Relaxed structures from a DFT study of a C vacancy near the interface of SiO2 on 4H-SiC(1-100)

They can include metastable forms and reference structures, such as a clean host or a free molecule. Learned potentials proposed many of the starting structures, and made any amorphous part.

A periodic cell (C79H4O69Si112, charge -2), relaxed in HSE06:
264
Lattice="12.3112 0 0 0 10.0772 0 -0.1149 0.7693 25.09" pbc="T T T"
Si 7.637 5.163 0.196
Si 4.54 5.273 0.182
C 7.779 7.068 0.211
C 4.623 7.188 0.162
H 3.053 10.022 0.187
Si 1.49 5.289 0.331
C 1.504 7.18 0.251
Si 10.759 5.139 0.371
C 10.755 7.031 0.378
Si 3.04 2.778 1.127
C 9.162 4.534 1.137
C 6.086 4.57 1.052
Si 3.073 7.755 1.147
Si 6.182 7.763 1.072
Si -0.003 2.642 1.176
Si 6.111 2.684 1.151
Si 9.198 2.688 1.246
C 0.001 4.529 1.183
C 3.049 4.672 1.187
Si 9.229 7.748 1.219
Si 12.293 7.753 1.202
C 3.059 9.622 1.208
C 6.184 9.647 1.175
C 9.207 9.645 1.2
C 12.249 9.632 1.21
Si 4.607 0.195 2.039
C 1.546 2.079 2.031
C 4.564 2.094 2.003
Si 1.516 0.186 2.059
Si 7.679 0.182 2.112
Si 10.738 0.179 2.119
C 7.644 2.078 2.075
C 10.758 2.073 2.08
Si 6.124 5.207 2.884
Si 9.192 5.201 2.932
C -0.012 7.092 2.95
C 3.07 7.128 2.923
C 6.164 7.106 2.858
Si 3.061 5.24 2.958
Si 12.296 5.191 2.964
C 9.222 7.098 2.959
Si 1.528 2.696 3.824
Si 4.584 2.698 3.806
Si 7.663 2.695 3.842
Si 10.757 2.693 3.85
C 1.529 4.586 3.837
C 4.6 4.589 3.806
C 7.652 4.584 3.801
C 10.74 4.581 3.82
Si 1.528 7.736 3.838
Si 4.619 7.74 3.796
Si 7.678 7.724 3.83
C 1.516 9.624 3.826
C 4.611 9.629 3.809
Si 10.762 7.721 3.856
C 7.682 9.613 3.856
C 10.751 9.61 3.863
Si -0.014 0.176 4.738
Si 3.063 0.171 4.71
Si 6.137 0.174 4.724
C -0.009 2.071 4.707
C 3.059 2.067 4.693
C 6.12 2.068 4.691
C 9.211 2.069 4.706
Si 9.219 0.174 4.75
Si 1.52 5.208 5.622
Si 4.602 5.211 5.596
Si 7.667 5.209 5.596
Si 10.749 5.21 5.615
C 1.526 7.105 5.605
C 4.613 7.108 5.569
C 7.679 7.103 5.593
C 10.76 7.103 5.615
Si -0.025 2.69 6.5
Si 3.053 2.688 6.475
Si 6.131 2.686 6.474
Si 9.228 2.69 6.495
C -0.021 4.58 6.485
C 3.066 4.579 6.487
C 6.13 4.575 6.471
C 9.205 4.58 6.469
Si -0.017 7.732 6.514
Si 3.073 7.723 6.487
Si 6.145 7.728 6.487
Si 9.22 7.734 6.506
C -0.014 9.619 6.498
C 3.062 9.611 6.475
C 6.143 9.616 6.484
C 9.228 9.62 6.504
C 4.586 2.059 7.331
C 7.675 2.063 7.331
C 1.523 2.061 7.355
C 10.76 2.083 7.375
Si 1.525 10.246 7.385
Si 4.599 10.241 7.367
Si 7.687 10.249 7.382
Si 10.767 10.27 7.409
C 6.151 7.092 8.244
Si 3.064 5.198 8.285
Si 6.137 5.199 8.257
Si 9.222 5.224 8.255
Si 12.265 5.22 8.273
C -0.016 7.108 8.28
C 3.079 7.091 8.257
C 9.216 7.112 8.264
Si 1.519 2.669 9.14
Si 4.592 2.681 9.105
Si 7.69 2.678 9.112
C 1.499 4.564 9.139
C 7.676 4.575 9.11
C 10.735 4.64 9.145
Si 1.534 7.718 9.145
C 4.61 9.591 9.122
C 7.694 9.605 9.137
Si 10.76 2.754 9.237
C 4.609 4.568 9.165
Si 4.629 7.703 9.15
Si 7.684 7.728 9.155
Si 10.746 7.715 9.204
C 1.532 9.596 9.15
C 10.779 9.605 9.168
C 6.12 2.053 9.91
C 0.022 2.034 10.001
C 3.065 2.027 9.982
C 9.216 2.041 9.954
Si 3.081 10.206 10.021
Si 6.153 10.254 9.994
Si 9.236 10.256 10.042
Si 0.002 10.244 10.071
Si 1.492 5.2 10.916
Si 7.644 5.205 10.884
C 1.541 7.097 10.908
C 4.66 7.067 10.931
C 7.684 7.107 10.924
Si 10.709 5.108 11.031
Si 4.647 5.158 10.988
C 10.728 7.095 10.999
Si 11.771 2.944 11.537
Si 3.054 2.619 11.737
Si 6.186 2.62 11.684
Si 9.186 2.637 11.749
C 6.155 9.642 11.74
C 3.015 4.502 11.755
Si -0.007 7.723 11.803
Si 3.111 7.662 11.772
Si 6.181 7.787 11.809
C 3.106 9.543 11.813
C 9.258 9.635 11.818
C 6.192 4.517 11.858
C 9.072 4.512 11.865
C 0.018 4.674 11.939
Si 9.197 7.775 11.851
C 0.028 9.619 11.886
O 1.79 1.829 12.513
C 7.665 2.033 12.47
C 4.593 2.058 12.569
Si 7.691 10.359 12.622
C 10.708 2.016 12.71
Si 1.617 10.255 12.657
Si 4.649 10.253 12.653
Si 10.774 10.257 12.76
O 8.622 4.734 13.243
O 3.213 6.867 13.219
O 0.053 7.069 13.319
Si 3.002 5.261 13.431
O 6.357 7.517 13.437
O 8.959 7.474 13.477
Si 7.044 4.358 13.603
Si 0.158 5.462 13.606
H 10.684 2.447 13.713
O 7.652 9.684 14.133
H 4.673 9.803 14.06
Si 4.753 2.925 14.156
O 4.151 4.471 14.243
O 1.609 5.076 14.24
O 1.695 9.885 14.236
Si 7.659 8.067 14.286
O 10.812 9.779 14.346
O 6.324 3.115 14.453
O 11.415 5.105 14.79
O 6.802 5.404 14.861
O 4.002 2.198 15.392
Si 1.744 9.113 15.643
O 2.807 7.885 15.69
O 7.675 7.856 15.91
Si 11.178 9.436 15.87
O 0.247 8.581 15.965
Si 11.25 4.72 16.338
Si 6.086 5.301 16.303
O 5.079 6.577 16.413
O 10.95 3.133 16.456
O 9.982 8.702 16.645
O 11.488 0.665 16.763
Si 4.058 2.986 16.808
O 5.329 3.958 16.835
Si 3.994 7.684 16.778
O 2.228 10.18 16.779
O 2.822 3.998 17.031
O 9.985 5.465 16.99
O 4.612 9.189 17.061
O 0.304 4.998 17.209
Si 8.508 8.381 17.213
Si 11.651 2.073 17.447
O 7.277 5.308 17.374
O 0.879 2.493 17.697
Si 3.562 10.29 17.695
Si 1.439 4.008 17.827
O 4.083 1.739 17.863
Si 8.716 5.567 17.985
O 7.785 9.667 17.962
O 3.254 7.263 18.169
O 8.657 7.174 18.329
O 11.011 2.156 18.926
O 8.875 4.399 19.131
O 3.233 9.731 19.191
O 1.783 4.372 19.365
Si 3.34 8.141 19.521
Si 8.007 10.237 19.49
O 9.574 9.835 19.656
O 7.87 1.822 19.77
O 4.801 7.845 20.14
Si 8.536 3.291 20.291
O 2.079 7.729 20.424
O 11.698 8.227 20.365
Si 11.257 2.211 20.521
O 7.002 9.355 20.47
Si 10.663 9.426 20.767
Si 1.197 4.388 20.865
O 0.162 3.153 21.004
O 0.424 5.809 21.044
O 11.515 0.703 21.063
O 9.879 2.84 21.081
Si 0.632 7.417 21.057
Si 6.097 8.108 21.061
O 6.914 6.713 21.238
O 7.759 4.221 21.413
O 2.419 4.17 21.943
O 9.687 8.999 21.972
Si 7.784 5.68 22.155
O 9.227 6.453 22.335
O 5.484 8.367 22.526
O 0.652 7.928 22.574
Si 9.379 7.901 23.082
O 2.948 8.99 23.144
Si 2.739 4.519 23.497
Si 4.486 8.938 23.636
O 7.319 5.489 23.708
Si 1.421 8.803 23.671
O 0.775 10.31 23.706
O 4.092 5.426 23.754
O 4.985 10.498 23.758
O 7.662 0.896 23.884
O 10.503 0.864 23.919
O 1.458 5.43 23.915
O 8.009 8.239 23.926
H 10.691 5.503 24.045
O 10.655 8.106 24.061
Si 11.99 1.035 24.594
Si 6.19 1.114 24.582
Si 9.082 1.201 24.633
O 2.863 3.269 24.562
O -0.086 2.651 24.781
O 5.976 2.721 24.758
O 9.092 2.821 24.832

A periodic cell (C159H8O138Si224, charge +2), relaxed in HSE06:
529
Lattice="12.3112 10.0772 0 -12.3112 10.0772 0 -0.1149 0.7693 25.09" pbc="T T T"
Si -4.683 5.167 0.193
Si 4.534 5.28 0.181
C -4.54 7.072 0.208
C 7.771 7.073 0.208
C -7.696 7.191 0.165
C 4.614 7.193 0.163
H -9.267 10.025 0.186
H 3.038 10.028 0.19
Si -4.681 15.246 0.196
Si 4.532 15.355 0.185
Si 1.485 5.289 0.32
C 1.496 7.179 0.251
Si 1.484 15.369 0.326
C 1.496 17.259 0.251
Si -1.56 5.144 0.365
C -1.564 7.035 0.38
Si -1.557 15.22 0.367
C -1.563 17.113 0.379
Si 3.033 2.784 1.124
C -3.157 4.54 1.143
Si -9.247 7.759 1.137
Si -6.138 7.769 1.063
Si 3.062 7.76 1.137
Si 6.171 7.771 1.06
Si -6.207 12.768 1.149
Si 3.03 12.862 1.133
C -3.155 14.617 1.144
C -6.23 14.653 1.061
C 6.08 14.654 1.063
Si -0.013 2.647 1.168
Si -3.124 2.696 1.24
C -0.006 4.533 1.183
C 3.04 4.676 1.191
Si -3.092 7.755 1.211
Si -0.025 7.757 1.193
Si 9.22 7.756 1.209
C -9.261 9.628 1.21
C -0.07 9.635 1.212
C 3.047 9.628 1.213
C -6.135 9.653 1.176
C -3.112 9.651 1.2
C 6.171 9.654 1.176
C 9.195 9.652 1.198
Si -0.01 12.723 1.173
Si -3.12 12.772 1.244
Si 6.099 12.769 1.151
C -0.005 14.61 1.188
C 3.039 14.755 1.198
Si -0.025 17.835 1.193
C -0.072 19.713 1.209
C 1.535 2.085 2.035
Si -10.807 10.269 2.047
Si -7.711 10.278 2.028
Si 4.596 10.28 2.032
C -7.755 12.177 2.01
C 1.534 12.162 2.047
C 4.553 12.178 2.017
C -1.564 2.079 2.083
Si -4.639 10.265 2.103
Si -1.581 10.261 2.11
Si 1.504 10.27 2.055
Si 7.667 10.266 2.1
Si 10.727 10.262 2.105
C -4.673 12.161 2.083
C -1.561 12.155 2.087
C 7.635 12.162 2.08
Si -6.197 5.216 2.881
Si -3.129 5.21 2.923
Si 6.115 5.216 2.877
C -6.157 7.115 2.865
C 3.057 7.137 2.928
C 6.153 7.115 2.861
Si -3.126 15.287 2.922
C 3.059 17.213 2.929
Si -0.025 5.199 2.952
Si 3.049 5.25 2.95
C -3.099 7.106 2.963
C -0.022 7.099 2.954
Si -0.024 15.275 2.956
Si 3.049 15.326 2.957
C -3.099 17.183 2.96
C -0.021 17.176 2.953
Si -1.567 2.703 3.838
Si 1.516 2.705 3.812
C -4.665 4.593 3.812
C -1.58 4.589 3.824
C 1.514 4.594 3.845
C 4.59 4.599 3.808
Si -7.702 7.749 3.787
Si -4.642 7.733 3.82
Si -1.559 7.729 3.844
Si 1.516 7.746 3.829
Si 7.666 7.734 3.814
Si 4.607 7.752 3.784
C -10.808 9.632 3.828
C -7.711 9.638 3.812
C 1.502 9.634 3.837
C 4.597 9.64 3.815
Si -7.737 12.785 3.796
Si -4.655 12.781 3.836
Si -1.564 12.778 3.842
Si 1.515 12.781 3.827
Si 4.572 12.786 3.804
Si 7.651 12.783 3.833
C -4.663 14.669 3.809
C -1.579 14.666 3.825
C 4.589 14.676 3.815
Si -1.559 17.807 3.839
Si 1.517 17.821 3.827
C -4.638 9.621 3.861
C -1.57 9.618 3.868
C 7.669 9.622 3.857
C 10.739 9.619 3.863
C 1.514 14.671 3.854
Si -0.028 0.182 4.72
C -0.024 2.08 4.713
Si -9.26 10.258 4.694
Si -6.184 10.261 4.71
Si -3.102 10.256 4.74
Si -0.029 10.26 4.733
Si 3.049 10.261 4.705
Si 6.125 10.264 4.711
Si 9.204 10.258 4.733
C -9.265 12.154 4.696
C -6.199 12.155 4.698
C -3.105 12.153 4.724
C -0.029 12.157 4.727
C 3.045 12.156 4.711
C 6.113 12.157 4.698
C 9.201 12.155 4.719
Si -4.652 5.225 5.589
Si -1.574 5.224 5.597
Si 1.505 5.227 5.611
Si 4.59 5.228 5.575
C -7.71 7.121 5.579
C -4.64 7.116 5.602
C -1.562 7.113 5.621
C 1.511 7.12 5.616
C 4.599 7.123 5.575
C 7.667 7.116 5.595
Si -4.649 15.302 5.583
Si -1.571 15.3 5.596
Si 1.506 15.299 5.622
Si 4.589 15.301 5.587
C -1.563 17.19 5.615
C 1.512 17.194 5.614
Si -0.034 2.706 6.477
C -3.105 4.594 6.488
C -0.041 4.594 6.502
C 3.053 4.594 6.487
Si -6.176 7.741 6.475
Si -3.099 7.74 6.497
Si -0.031 7.741 6.508
Si 3.059 7.743 6.478
Si 6.132 7.746 6.469
C -9.264 9.626 6.478
C -6.179 9.631 6.487
C -3.094 9.628 6.514
C -0.032 9.629 6.514
C 3.045 9.63 6.489
C 6.129 9.631 6.487
C 9.211 9.63 6.506
Si -9.271 12.782 6.454
Si -6.189 12.779 6.457
Si -3.096 12.78 6.488
Si -0.039 12.78 6.497
Si 3.04 12.78 6.477
Si 6.121 12.78 6.46
Si 9.203 12.783 6.482
C -6.191 14.666 6.463
C -3.104 14.669 6.484
C -0.046 14.67 6.509
C 3.052 14.67 6.503
C 6.121 14.668 6.472
Si -3.103 17.819 6.484
Si -0.03 17.815 6.499
Si 3.06 17.813 6.479
C -0.03 19.705 6.499
Si -7.726 10.254 7.344
C -7.737 12.15 7.326
C -4.642 12.153 7.344
C 4.587 12.154 7.335
C -1.565 2.086 7.382
C 1.503 2.076 7.354
Si -10.803 10.258 7.361
Si -4.636 10.258 7.367
Si -1.562 10.261 7.41
Si 1.505 10.26 7.384
Si 4.586 10.26 7.357
Si 7.669 10.264 7.366
Si 10.748 10.264 7.384
C -1.57 12.163 7.423
C 1.494 12.154 7.371
C 7.663 12.156 7.354
C 6.141 7.116 8.245
Si -6.188 15.305 8.216
Si 6.122 15.298 8.235
Si -3.103 5.228 8.263
Si -0.05 5.226 8.277
Si 3.05 5.227 8.258
C -6.165 7.115 8.251
C -3.093 7.119 8.284
C -0.037 7.116 8.301
C 3.062 7.116 8.268
Si -3.096 15.307 8.252
Si -0.052 15.298 8.286
Si 3.052 15.294 8.283
C -3.101 17.197 8.266
C -0.039 17.192 8.29
C 3.061 17.191 8.272
Si -1.58 2.716 9.15
Si 1.492 2.7 9.107
C -4.653 4.593 9.1
C 1.496 4.583 9.141
C 4.603 4.59 9.148
Si -7.691 7.726 9.137
Si 4.617 7.735 9.136
Si 7.675 7.754 9.136
C -10.81 9.628 9.149
C -7.722 9.615 9.119
C -4.628 9.629 9.145
C 4.593 9.614 9.128
C 7.679 9.635 9.142
Si -7.741 12.782 9.062
Si -4.633 12.786 9.09
Si 1.482 12.769 9.136
Si 4.59 12.779 9.083
Si 7.658 12.783 9.116
C -4.653 14.671 9.085
Si 1.513 17.814 9.143
C -1.58 4.604 9.218
Si -4.632 7.741 9.153
Si -1.575 7.743 9.205
Si 1.517 7.741 9.152
C -1.56 9.634 9.199
C 1.499 9.625 9.171
C 10.753 9.633 9.17
Si -1.569 12.788 9.211
C -1.592 14.682 9.229
C 1.485 14.662 9.157
C 4.608 14.67 9.174
Si -1.581 17.822 9.174
C -6.198 12.137 9.887
C 3.05 12.118 9.92
C -0.029 2.089 10.05
Si -9.256 10.227 9.99
Si -6.181 10.248 9.969
Si 3.058 10.221 10.02
Si 6.126 10.264 9.991
Si 9.213 10.273 10.034
C -9.274 12.126 9.965
C 6.109 12.145 9.961
C 9.197 12.155 10.014
Si -3.103 10.272 10.059
Si -0.025 10.26 10.103
C -3.146 12.158 10.068
C -0.022 12.169 10.127
Si -0.029 20.339 10.052
Si -4.654 5.226 10.843
Si -4.652 15.333 10.807
Si 1.497 5.225 10.896
Si 4.636 5.226 10.927
C -7.649 7.121 10.932
C -4.622 7.127 10.943
C 1.533 7.108 10.929
C 4.658 7.108 10.931
C 7.684 7.141 10.923
Si 1.48 15.31 10.918
C 1.517 17.21 10.928
Si -1.587 5.244 11.027
C -1.585 7.14 11.037
Si -1.593 15.34 11.03
Si 4.648 15.294 10.979
C -1.597 17.236 10.992
Si -6.24 12.775 11.566
Si 3.033 12.777 11.611
C 3.036 4.536 11.735
C -6.174 9.666 11.742
Si -9.27 12.766 11.672
Si 6.073 12.752 11.71
C 3.031 14.668 11.742
Si -0.052 2.726 11.795
C -3.179 4.557 11.791
Si 0.001 7.736 11.839
Si 3.109 7.68 11.79
Si -6.13 7.788 11.828
Si 6.178 7.807 11.821
C -9.248 9.6 11.795
C 3.072 9.555 11.812
C 6.137 9.675 11.76
C 9.222 9.699 11.83
Si -3.133 12.78 11.846
Si 9.216 12.759 11.779
C -3.213 14.642 11.791
C -6.116 14.653 11.8
Si -0.025 17.839 11.805
Si 3.103 17.768 11.769
C 0.007 4.59 11.922
Si -3.142 7.818 11.896
C -0.019 9.608 11.91
C -3.108 9.714 11.858
Si -0.022 12.832 11.933
C 6.214 14.626 11.854
C -0.051 14.732 11.937
Si -3.134 17.901 11.86
C -0.013 19.727 11.881
O 1.546 1.966 12.398
C -7.764 12.137 12.521
Si -7.702 10.245 12.628
C 4.517 12.169 12.589
C 7.619 12.197 12.638
C -1.524 2.076 12.695
Si -10.751 10.232 12.656
Si 1.569 10.228 12.704
Si -4.697 10.323 12.681
Si 4.592 10.279 12.657
Si 7.647 10.329 12.666
C 1.609 12.135 12.658
C -4.849 12.219 12.667
C -1.599 12.17 12.738
Si -1.553 10.29 12.808
Si 10.752 10.283 12.785
O -3.607 4.943 13.137
O 3.278 6.852 13.227
O -3.648 14.918 13.175
O 3.27 17.009 13.22
O 0.082 7.012 13.318
O -0.064 17.194 13.308
Si 3.086 5.25 13.427
O 6.408 7.474 13.445
Si 2.984 15.414 13.444
O -5.936 7.52 13.462
O -3.355 7.583 13.525
Si 7.161 14.526 13.518
Si -5.236 14.683 13.473
O -3.336 17.612 13.485
Si 0.192 5.417 13.63
Si 0.082 15.595 13.623
H -1.58 2.501 13.705
H -1.624 12.546 13.77
O 2.123 12.615 13.932
O 7.328 12.913 13.869
O -5.507 12.987 13.892
H -7.672 9.851 14.049
H 4.646 9.83 14.062
Si 3.764 12.863 14.123
Si -7.425 12.958 14.066
O 4.295 4.402 14.172
O 1.679 5.003 14.183
O -4.741 9.741 14.197
O 7.62 9.709 14.173
O 1.726 9.755 14.241
O -10.581 9.963 14.227
O 1.564 15.338 14.193
Si 7.677 8.088 14.332
O 4.005 14.49 14.308
Si -4.671 8.106 14.353
O -1.504 9.832 14.376
O 10.805 9.841 14.353
O -5.669 5.132 14.846
O -0.837 5.051 14.806
O -0.929 15.184 14.807
O -5.6 15.288 14.886
O -7.893 12.215 15.384
O 4.198 12.184 15.493
Si -10.519 9.119 15.639
O 2.793 7.788 15.738
Si 1.754 9.042 15.686
O 2.835 17.951 15.666
O -4.666 7.849 15.941
O 7.693 7.825 15.925
Si -1.13 9.431 15.909
O 0.282 18.675 15.89
Si -1.112 19.515 15.88
O 0.233 8.547 15.964
Si -0.964 4.688 16.383
O -7.239 6.463 16.41
O 5.083 6.503 16.424
Si -0.982 14.773 16.375
Si 6.1 15.281 16.367
Si -6.182 15.357 16.406
O -1.288 3.108 16.464
O -1.296 13.188 16.452
O -2.36 8.695 16.611
O -2.317 18.754 16.597
O -9.991 10.19 16.734
Si -8.306 7.602 16.781
Si 3.987 7.608 16.831
O 2.268 10.128 16.779
O -0.802 10.72 16.797
O 11.524 10.72 16.776
Si -8.091 12.966 16.841
Si 4.185 12.962 16.916
O -6.842 13.963 16.89
O 2.924 3.83 16.967
O -7.652 9.092 17.047
O 5.466 13.917 16.951
O -2.193 5.465 17.056
O 4.623 9.1 17.079
O 2.935 13.971 17.071
O 0.433 15.029 17.149
O -2.209 15.533 17.076
O 0.455 4.938 17.158
O -4.895 5.309 17.245
Si 8.543 8.371 17.246
Si -3.804 8.371 17.258
O -4.906 15.406 17.327
Si -0.614 2.046 17.48
Si -0.617 12.134 17.478
O 0.937 2.431 17.71
Si -8.677 10.201 17.7
Si 3.586 10.206 17.735
O 0.93 12.527 17.708
Si 1.55 3.924 17.82
O -8.093 11.707 17.847
Si 1.526 14.028 17.84
O 4.162 11.707 17.939
Si -3.515 5.545 17.998
O -4.53 9.655 17.978
O 7.811 9.654 17.958
Si -3.499 15.636 18.043
O 3.276 7.163 18.214
O 3.249 17.278 18.157
O -3.625 7.151 18.339
O -3.594 17.247 18.351
O -1.276 2.135 18.933
O -1.277 12.239 18.936
O -3.428 4.373 19.126
O 3.219 9.642 19.205
O -9.064 9.66 19.17
O -3.417 14.458 19.162
O 1.888 4.318 19.345
O 1.825 14.423 19.371
Si -8.961 8.07 19.528
Si -4.292 10.22 19.52
Si 8.03 10.222 19.505
Si 3.355 8.063 19.566
O -2.724 9.802 19.644
O 9.598 9.806 19.641
O -4.421 11.881 19.791
O 7.903 11.881 19.781
O -7.489 7.791 20.117
O 4.831 7.798 20.148
Si -3.752 13.342 20.331
Si 8.563 13.348 20.309
O -0.604 8.188 20.361
O 2.089 17.758 20.425
O -0.602 18.276 20.357
Si -1.022 2.188 20.534
O 2.097 7.665 20.463
O -5.305 9.331 20.476
O 7.019 9.334 20.463
Si -1.028 12.264 20.538
Si 1.25 4.354 20.841
Si -1.632 9.396 20.762
Si -1.631 19.478 20.766
Si 1.22 14.44 20.872
O 0.223 3.113 20.967
O 0.444 5.758 21
O 0.197 13.197 21.007
O 0.43 15.853 21.037
O -2.392 2.837 21.085
Si 0.631 7.369 21.063
Si -6.21 8.08 21.064
Si 6.118 8.092 21.075
O -0.776 10.747 21.051
O 11.531 10.754 21.067
O -2.404 12.89 21.104
Si 0.634 17.46 21.058
O -5.386 6.692 21.246
O 6.939 6.699 21.252
O -4.532 14.279 21.437
O 7.787 14.282 21.421
O 2.452 4.159 21.94
O -2.619 8.988 21.966
O 9.692 8.983 21.964
O 2.438 14.235 21.952
Si -4.516 5.663 22.165
Si -4.513 15.741 22.173
O -3.079 6.443 22.355
O -3.071 16.513 22.362
O -6.845 8.352 22.516
O 5.492 8.37 22.531
O 0.639 7.886 22.581
O 0.651 17.984 22.572
Si -2.934 7.9 23.082
O -9.372 8.99 23.144
O 2.938 8.974 23.136
Si -2.927 17.973 23.084
Si 2.748 4.512 23.494
Si 2.743 14.588 23.503
Si -7.834 8.936 23.625
Si 4.476 8.939 23.625
O -4.996 5.476 23.717
Si 1.408 8.788 23.657
O -11.55 10.304 23.704
O 0.762 10.295 23.703
O -4.996 15.555 23.722
Si 1.41 18.876 23.66
O 4.095 5.423 23.764
O -7.33 10.493 23.757
O 4.964 10.501 23.762
O 4.091 15.497 23.77
O 1.461 5.417 23.914
O -4.307 8.243 23.927
O 8.014 8.242 23.929
O -1.814 10.946 23.918
O 10.49 10.945 23.916
O -4.655 10.978 23.883
O 7.646 10.978 23.883
O 1.459 15.498 23.921
H -1.628 5.498 24.044
H -1.622 15.572 24.047
O -1.662 8.115 24.067
O -1.653 18.19 24.066
Si -0.332 1.036 24.582
O 2.863 3.266 24.57
Si -0.325 11.11 24.584
Si -6.129 11.195 24.572
Si 6.172 11.198 24.573
Si -3.235 11.285 24.624
Si 9.068 11.284 24.622
O 2.858 13.343 24.58
O -0.095 2.652 24.783
O -0.087 12.726 24.788
O -6.343 12.801 24.765
O 5.96 12.804 24.766
O -3.225 12.904 24.836
O 9.081 12.904 24.833
